DFT results

* tetragonal Cs2KMn2F7 (space group I4/mmm): PBE+U unit cell dimension a 4.342 Å, lattice constant c 23.45 Å